Simulation summary

| Crystal | Case | Functional | Remark | Result |
|---|---|---|---|---|
| α-Al$_{2}$O$_{3}$ (0001) (hydroxylated, bridging OH: 15.3 nm⁻²) | surface O atom (bonded to 2 Al, and to Al of the adsorbate; 0.1 Å below the adsorbate-free surface's top heavy atom; one of 2 alike) beside the adsorbed product of the step O-H* + O-AlMe(OiPr)* → (O)2Al(OiPr)* + CH4 (earlier: AlMe2(OiPr) monomer binds at O-H and loses Me as CH4), coverage 0.73 per nm² | r²SCAN+rVV10 | the product may have lower forms | shortest bond length O-Al 1.78 Å; longest bond length O-Al 1.87 Å; bond length O-Al (to the adsorbate) 1.72 Å |
| uncovered (111) face of aluminum | O atom (bonded to 3 Al of the surface; one of 2 alike) of the adsorbed product of the step O2 → O* + O* (O2 dissociates at its O-O bond), coverage 0.91 per nm² | r²SCAN+rVV10 | the product may have lower forms | shortest bond length O-Al (to the surface) 1.82 Å; longest bond length O-Al (to the surface) 1.84 Å; height above the adsorbate-free surface's top heavy atom 0.8 Å |